Calculated properties

r²SCAN gives Al6As3Ga2N4Sb (Cm, #8) (remark: doubtful: it includes the strain energy of another functional's geometry) a mixing enthalpy with respect to Cmm2 GaAl3N2Sb2 and Cmm2 GaAl3N2As2 of 50.20 meV/atom.